Calculated properties

According to transition-state theory on ωB97M-V//r2SCAN+rVV10, the reaction [C4H10O3P]* + Mo(cht)(CO)3 → [C4H10O3P]Mo(cht)(CO)2* + CO (Mo(cht)(CO)3 = tricarbonyl(cycloheptatriene)molybdenum) at a full inhibitor layer of butylphosphonic acid (bound by BuPO3H2 + OH* → PC4H10O3* + H2O; 3.4 per nm²), less one molecule per cell, on non-crystalline SiO₂ with 4.1 surface OH groups per square nanometer (1.45 nm² supercell, gas pressure 10 Pa) (remark: not checked against measurements; an unconfirmed saddle; one patch of a glass that a learned potential made; the separated products may be too high; the slab has a lower form; with estimated vibrations) has a log10(r_net / s⁻¹) per site at 150 °C, competing reactions neglected of -7.4, a log10(r_net / s⁻¹) per site at 250 °C, competing reactions neglected of -6.2 and a log10(r_net / s⁻¹) per site at 350 °C, competing reactions neglected of -5.3.